Formula, Space group, Case, Theory, Remark, "log₁₀ K_pair at 100 °C (dilute-limit equilibrium ratio of pair concentration to the product of isolated-solute concentrations, all per host atom)", "log₁₀ K_pair at 400 °C (dilute-limit equilibrium ratio of pair concentration to the product of isolated-solute concentrations, all per host atom)"
Ru, P63/mmc, "W-N pair (W on Ru's site and interstitial N), 96-site supercell", r2SCAN, "not checked against measurements; only an order of magnitude, with no vibrational entropy", 5.3, 3.3
cubic copper, No. 225, "Ni-N pair (Ni on Cu's site and interstitial N), 108 atoms in the defect-free supercell", PBEsol on rescaled r²SCAN geometries, "not checked against measurements; only an order of magnitude, with no vibrational entropy", 5.6, 3.4
Mo, Im-3m, "H-P pair (interstitial H and P on Mo's site), 108-site supercell", RPBE on rescaled r²SCAN geometries, "not checked against measurements; may not be converged with the k-mesh; only an order of magnitude, with no vibrational entropy", 1.8, 1.6